Calculations on an H that isn't a hydroxyl's at an O vacancy holding one H (charge 0; with one electron trapped on metals) in InGaZnO₄ (amorphous, quench rate = 3 K/ps) with DFT-r2SCAN (remark: not checked against measurements; a learned potential made the glass; such forms are almost never the stable ones; most sites may ionize in a larger cell) yield an isotropic part of the hydrogen-1 hyperfine tensor averaged over 6 sites of 107 MHz, an isotropic part of the hydrogen-1 hyperfine tensor (lowest of 6 sites) of 7 MHz, a maximum isotropic ¹H hyperfine coupling constant over 6 sites of 195 MHz and a 1σ dispersion in the isotropic part of the ¹H hyperfine tensor over 6 sites of 65 MHz.

With HSE06 on r²SCAN geometries, we obtain for an H atom (neighbours Ga at 1.59 Å (which has 4 O), Ga at 2.12 Å (4 O), Ga at 2.14 Å (5 O); nearest O at 2.49 and 2.56 Å) at an O vacancy holding one H (charge 0; as H on metal; the missing O was bonded to 3 Ga; nearest metals Ga at 1.7 Å, Ga at 1.9 Å, Ga at 2.1 Å, Ga at 2.8 Å and Ga at 3.1 Å) in amorphous Ga2O3 (remark: not checked against measurements; a learned potential made the glass; this form is never the stable one in HSE06) an isotropic ¹H HFCC of 43.6 MHz, a principal value of A(¹H) with the smallest magnitude of 38.4 MHz, a ¹H HFCC (intermediate-magnitude principal component) of 40.7 MHz and a ¹H HFCC (largest-magnitude principal component) of 51.6 MHz.

Calculations on an H atom (neighbours Zn at 1.59 Å (which has 3 O), Zn at 1.70 Å (3 O); nearest O at 2.48 and 2.75 Å) at an O vacancy holding one H (charge 0; as H on metal; the missing O was bonded to 3 In and 1 Zn; nearest metals Zn at 1.9 Å, In at 2.5 Å, Zn at 2.6 Å, In at 2.6 Å and In at 2.8 Å) in amorphous mixed oxide of indium, gallium and zinc in the atomic proportions 5:1:6 with HSE06 on r²SCAN geometries (remark: not checked against measurements; a learned potential made the glass; the structure isn't a minimum in HSE06; it may ionize in a larger cell; this form is never the stable one in HSE06) yield an isotropic ¹H HFCC of 8.8 MHz, a principal value of A(¹H) with the smallest magnitude of 7.8 MHz, a ¹H HFCC (intermediate-magnitude principal component) of 8.3 MHz and a ¹H HFCC (largest-magnitude principal component) of 10.3 MHz.

With HSE06 on r²SCAN geometries, we obtain for an H that isn't a hydroxyl's at interstitial H (charge 0; with a neutral H atom or a hole on O) in amorphous mixed oxide of indium, gallium and zinc in the atomic proportions 2:1:1 (remark: a learned potential made the glass; such forms are almost never the stable ones; some sites ionize in HSE06) an isotropic part of the hydrogen-1 hyperfine tensor averaged over 5 sites of 899 MHz, an isotropic part of the hydrogen-1 hyperfine tensor (lowest of 5 sites) of 676 MHz, a maximum isotropic ¹H hyperfine coupling constant over 5 sites of 1165 MHz and a 1σ dispersion in the isotropic part of the ¹H hyperfine tensor over 5 sites of 176 MHz.